Simulation summary

* hexagonal Ca1 Hg1 Pb1 Se3 (P-6, No. 174): TASK hole effective mass m_h* harmonically averaged over directions 0.524 m_e
* tetragonal Al1 O6 Sb2 Ti1 (I4/m, No. 87), under 12 GPa: PET-OMat-S (machine-learned potential) volume 10.7 Å^3/atom